hydroxylated α-cristobalite SiO2(101) (single silanols, 4.9 OH/nm²), surface O atom (bonded to Si, and to Si of the adsorbate; 0.3 Å below the adsorbate-free surface's top heavy atom) beside the adsorbed product of the step O-SiHMe(OEt)* + O3 → O-SiH(OEt)(OOOMe)* (earlier: SiHMe(OEt)2 binds at O-H and loses OEt as EtOH), coverage 0.61 per nm²; HSE06 ΔSCF on r2SCAN+rVV10 geometries (remark: its lab check passed, but had no case like this; the product may have lower forms); O 1s core-level binding energy (CLBE, from the surface's pre-adsorption vacuum level, aligned to one measured peak) 537.98 eV; oxygen 1s core-electron binding energy shift (ΔCEBE) from the same level in the substrate 0.03 eV
hydroxylated α-Al2O3(0001) surface with 5.1 terminal and 5.1 bridging OH groups per nm², surface O atom (bonded to 2 H and Al; donating an H bond to O; 0.2 Å below the adsorbate-free surface's top heavy atom) beside intact adsorbed HfCl4, coverage 0.73 per nm²; PBEsol ΔSCF on r2SCAN+rVV10 geometries (remark: its lab check passed, but had no case like this; a bond of the surface opens); O 1s core-level binding energy (CLBE, from the surface's pre-adsorption vacuum level, aligned to one measured peak) 539.51 eV; oxygen 1s core-electron binding energy shift (ΔCEBE) from the same level in the substrate 3.00 eV
hydroxylated wurtzite ZnO(0001) surface with 5.6 OH per nm² in bridge sites, surface O atom (bonded to 3 Zn, and to Zn of the adsorbate; level with the adsorbate-free surface's top heavy atom) beside the adsorbed product of the step O-ZnEt* + N2O → O-Zn(OEt)* + N2 (earlier: ZnEt2 binds at O-H and loses Et as C2H6), coverage 0.92 per nm²; HSE06 ΔSCF on r2SCAN+rVV10 geometries (remark: its lab check passed, but had no case like this; the slab has an unscreened polarization field; the slab's own field lowers the top's lines by roughly 0.2 eV against the substrate's; the product may have lower forms); O 1s core-level binding energy (CLBE, from the surface's pre-adsorption vacuum level, aligned to one measured peak) 532.62 eV; oxygen 1s core-electron binding energy shift (ΔCEBE) from the same level in the substrate -0.49 eV
hydroxylated monoclinic HfO2(-111), with 2.3 terminal OH and 2.3 bridging OH per nm², surface O atom (bonded to H and 3 Hf; donating an H bond to Cl; 1.1 Å below the adsorbate-free surface's top heavy atom) beside reacted SiMe2Cl2 (split into C2H6ClSi (on Hf and O) and Cl (on Hf)), coverage 0.76 per nm²; HSE06 ΔSCF on r2SCAN+rVV10 geometries (remark: its lab check passed, but had no case like this; other products may be lower); O 1s core-level binding energy (CLBE, from the surface's pre-adsorption vacuum level, aligned to one measured peak) 536.90 eV; oxygen 1s core-electron binding energy shift (ΔCEBE) from the same level in the substrate 1.70 eV